{"compound": "Co2 Ir1", "space_group": "P-6m2", "method": "PET-OMat-S (machine-learned potential)", "remark": "not the ground state", "heat of formation [eV atom⁻¹]": 0.0}
{"compound": "As1 Li2 P1 Zn2", "space_group": "Cm", "method": "MACE-MPA-0+D3(BJ) (machine-learned potential)", "heat of formation [eV atom⁻¹]": -0.5}
{"compound": "ordered AlP0.75As0.25", "space_group": "R-3m", "method": "SOGGA", "heat of formation [eV atom⁻¹]": -0.3}
{"compound": "Sc2SnO", "space_group": "R-3m", "method": "GGA-PBEsol", "heat of formation [eV atom⁻¹]": -1.8}
{"compound": "Cl1 Cs1 F6", "space_group": "R-3", "method": "PBEsol+D3(BJ)", "remark": "doubtful: it includes the strain energy of another functional's geometry", "heat of formation [eV atom⁻¹]": -1.4}
{"compound": "Co2 Mn1 Y2", "space_group": "Immm", "method": "GGA-PBEsol", "heat of formation [eV atom⁻¹]": -0.1}
{"compound": "Al2 Cu2 S1 Se3", "space_group": "Pm", "method": "GGA-PBEsol", "heat of formation [eV atom⁻¹]": -0.5}
{"compound": "Cl4 Cs2 F2 Se1", "space_group": "I4/mmm", "method": "r2SCAN+SOC", "heat of formation [eV atom⁻¹]": -1.7}
{"compound": "Au6 In1", "space_group": "C2/m", "method": "GGA-PBEsol", "heat of formation [eV atom⁻¹]": -0.1}
{"compound": "Cu1 Pt1 Ru1 Ti1", "space_group": "Pmmm", "method": "WC", "heat of formation [eV atom⁻¹]": -0.5}
{"compound": "Na3Li2InO4", "space_group": "C2", "method": "GAM", "remark": "doubtful: it includes the strain energy of another functional's geometry", "heat of formation [eV atom⁻¹]": -1.2}
{"compound": "Be1 Te2 Zn1", "space_group": "P3m1", "method": "PET-OMat-S (machine-learned potential)", "heat of formation [eV atom⁻¹]": -0.4}
{"compound": "NaZnSeH", "space_group": "R-3m", "method": "rev-vdW-DF2", "heat of formation [eV atom⁻¹]": -0.6}
{"compound": "Mo1 Nb1 S6 Ti1", "space_group": "P3m1", "method": "r2SCAN+D3(BJ)", "heat of formation [eV atom⁻¹]": -1.2}
{"compound": "Cd5 S2 Se2 Te1", "space_group": "Imm2", "method": "r²SCAN", "heat of formation [eV atom⁻¹]": -0.7}
{"compound": "H2 Hf1 Se1", "space_group": "Pmn2_1", "method": "HSE", "heat of formation [eV atom⁻¹]": -0.9}
{"compound": "Ca1 Cu1 Ga1 La1", "space_group": "F-43m", "method": "rVV10", "heat of formation [eV atom⁻¹]": -0.4}
{"compound": "Ge2 O3", "space_group": "P2_1/c", "method": "r²SCAN", "heat of formation [eV atom⁻¹]": -1.4}
{"compound": "Os1 Sb4", "space_group": "C222_1", "method": "TPSS", "heat of formation [eV atom⁻¹]": 0.1}
{"compound": "Cl2 H1 Na3", "space_group": "P-3m1", "method": "r²SCAN", "heat of formation [eV atom⁻¹]": -1.5}
{"compound": "Al2 Cu1 Nb1", "space_group": "P4/mmm", "method": "MS1", "heat of formation [eV atom⁻¹]": -0.4}
{"compound": "Ge1 V7", "space_group": "Pm-3", "method": "GGA-PBEsol", "heat of formation [eV atom⁻¹]": -0.2}
{"compound": "ScZn2", "space_group": "P6/mmm", "method": "SevenNet-0 (machine-learned potential)", "heat of formation [eV atom⁻¹]": -0.4}
{"compound": "Ba1 O6 S1 Se1", "space_group": "R3", "method": "SevenNet-0+D3(BJ) (machine-learned potential)", "heat of formation [eV atom⁻¹]": -1.5}